Calculated properties

| Crystal | Space group | Case | Method | Remark | Result |
|---|---|---|---|---|---|
| zircon-type ZrSiO₄ | - | Zr-site Y next to Si-site Al, spin-1/2 center with charge -1, near-Cs symmetry | DD-PBE0 on HSE06 geometries | - | spin population summed over all Al atoms 0.00 electrons; spin population summed over all O atoms 1.02 electrons; spin population summed over all Si atoms 0.00 electrons; spin population summed over all Y atoms 0.00 electrons; spin population summed over all Zr atoms -0.01 electrons |
| 4H-SiC | - | C-site B next to Si-site As, minimum-energy configuration at every charge state | DFT-r2SCAN | not checked against measurements | lowest principal value of the force dipole tensor at defect charge q = +1, Fermi level at the top of the valence band (positive when it dilates the crystal) 5.3 eV; second-largest principal value of the elastic dipole tensor P_ij at q = +1 with the Fermi level at the valence band edge (positive sign for expansion) 9.4 eV; largest principal value of the elastic dipole tensor in charge state +1 with the Fermi level at the VBM (positive for lattice expansion) 13.8 eV |
| bond-switch-generated a-SiO₂ of normal density | - | reaction Si-O + HBr → Si-Br + H-O of one molecule with one Si-O bond, single typical site: bond length 1.61 Å, Si under attack with 4 O neighbors, departing O with 2 Si neighbors and a bond angle of 146° | transition-state theory on r2SCAN+rVV10 | not checked against measurements; the glass is a bond-switching model; may be several orders of magnitude too high; the attacked bond doesn't fully break; no tunnelling or back reaction | lg k at 25 °C (rate constant k in s⁻¹, reactant molecule already beside the bond) -4.6; decadic logarithm of the rate in s⁻¹, normalised per bond, with the dissolved molecules in equilibrium with 1 bar of gas at 25 °C -32.2 |
| initially adsorbate-free Al(111) slab with F added at an areal density of 29.0 nm⁻² | - | recoil ejection of Al from the surface, kick along the outward normal to the Al atom, which has 6 Al-F and 3 Al-Al bonds to the surface and lies 0.98 Å below the highest atom, 0.83 nm² cell at 0 K | DFT-r2SCAN | - | mean aluminum-fluorine bond length to the surface before the kick 1.82 Å; mean length of its Al–Al bonds with the surface prior to the kick 2.82 Å; Bader charge on the kicked Al atom before the kick 2.55 e; average Bader charge on the bonded Al neighbours prior to recoil 2.55 e; average Bader charge on the bonded F neighbours prior to recoil -0.86 e |
| the aqueous half-reaction [GeF(OH)5]²⁻ + 2 H⁺ + 2 e⁻ ⇌ [GeOF(OH)]²⁻ + 3 H2O | - | - | ωB97M-V/SMD//B3LYP-D4 with no outer waters | this method missed its lab check; the method's mean absolute error on like measurements is 0.49 V | standard-state reduction potential referenced to SHE -0.42 V |
| MgZn₃Se₄ | P-43m, no. 215 | Zn-site Y, atomically ordered alloy | r2SCAN with HSE06 band edges | this method missed its lab check | highest thermodynamically stable charge state 1 e; minimum stable charge state 0.00 e |
| bixbyite In2O3 | Ia-3 | Zn on In's site next to Zr on In's site, charge +1, spin 1/2, on the In site with 6 O at a mean 2.19 Å and the In site with 6 O at a mean 2.19 Å, about C1 symmetry, nucleus: O with 1 Zn at 2.05 Å and 3 In at 2.19 to 2.24 Å, 2.86 Å from the atom with the most spin | DFT-HSE06 | - | ¹⁷O isotropic hyperfine coupling constant -4.10 MHz; anisotropic ¹⁷O hyperfine coupling constant b (A∥ = a + 2b) -7.43 MHz; nuclear quadrupole coupling constant of ¹⁷O -1.32 MHz; asymmetry of the EFG tensor 0.44; local spin population from Voronoi analysis 0.040 electrons; atomic s spin population ρ_s (PAW sphere) 0.001 electrons |
| the reaction Ir(CH2CHCHCH2)(Cp)* → Ir(CH2CHCHCH2)* + (Cp)* on Ir(211) precovered with 7.7 NH per nm² | - | 1.82 nm² cell | optB88-vdW//rev-vdW-DF2 | the same calculation in rev-vdW-DF2 missed its lab check on clean surfaces' barriers; any barrier to entering the layer is left out | TS energy vs. gas-phase reactant -0.58 eV |
| aqueous oxidation of the Si-Si bond of SiH(OH)-SiH2 in the ring SiH(OH)(SiH2)5 (a cluster model of amorphous silicon) by HO2⁻ | - | stepwise oxidation mechanism, 3 additional explicit waters, etchant concentration 1 mol/L | ωB97M-V/SMD//B3LYP-D4 | this method missed its lab check | Gibbs free energy of activation ΔG‡ at 25 °C for the greatest climb from the reactants or any previously reached minimum 31.0 kJ/mol; base-10 logarithm of the per-bond Eyring rate in s⁻¹ at 25 °C and an etchant concentration of 1 mol L⁻¹ 7.4; decimal logarithm of the second-order Eyring rate coefficient per bond in dm³ mol⁻¹ s⁻¹ at 25 °C and infinite dilution 9.4 |
| wurtzite Al₀.₆₇Sc₀.₃₃N(0001) thin-film capacitor with its top and bottom Mo(110) electrodes shorted together | - | 8 cation planes thick, ordered alloy with zigzag chains of the rarer cation, bcc Mo strained to fit the film, abrupt single-domain model, with 1 N removed and 1 O added for each outermost cation at its top interface, polarized toward the top interface, at the interface that the polarization points toward | r2SCAN+rVV10 | not checked against measurements; the film reconstructed here | interlayer spacing between the last cation layer of the film and the first electrode layer 2.33 Å; interface-plane rumpling on the electrode side 0.15 Å; Bader charge per unit area of the electrode half nearer the interface -5.24 e/nm²; average Bader charge of the film's outermost O atoms -1.63 e; Δz_max of the film's O beyond its outermost cations -0.79 Å |
| the reactant complex of the gas-phase protolysis Hf(N(CH3)2)4 + CH3CH(CH3)OH → Hf(CH3CH(CH3)O)(N(CH3)2)3 + HN(CH3)2 | - | singlet | ωB97X-D3(BJ) | - | Hf–N separation for the bond that undergoes scission in the reaction 2.10 Å; hafnium-nitrogen bond order from Mayer analysis for the bond that the reaction breaks 0.88; H–O separation for the bond that undergoes scission in the reaction 0.97 Å; hydrogen-oxygen bond order from Mayer analysis for the bond that the reaction breaks 0.90; r(Hf–O) for the bond made in the reaction 2.44 Å; MBO of the Hf–O bond that forms in the reaction 0.28 |
| clean NiAl(110) surface | - | ordered monolayer of the carboxylic acid C19H38O2 (R-COOH → RCOO* + ½ H2, R = octadecyl), molecular coverage 3.46 nm⁻², 2 per periodic cell | BEEF-vdW on rev-vdW-DF2 geometries | not checked against measurements | monolayer formation energy per molecule from the uncoated substrate and the vapor (negative values favorable) -2.62 eV; substrate workfunction (WF) before SAM deposition 4.89 eV |